Simulation summary

Q: What does r²SCAN give for the (0001) surface plane of trigonal dititanium carbide (Ti₂C) [P3̄m1, trigonal]?
A: The surface energy is 1.9 J/m².

Q: What does vdW-DF-cx give for hexagonal boron monoselenide (BSe) [P6₃/mmc, hexagonal]?
A: The formation energy is -0.2 eV per atom.

Q: What does r²SCAN+U give for monoclinic HoMn₂O₄ [P2/m, monoclinic]?
A: The formation energy is -2.7 eV per atom.

Q: What does r²SCAN give for the (2-1-12) surface of Sc3V6C8 [P-31m]?
A: The surface energy is 1.8 J/m².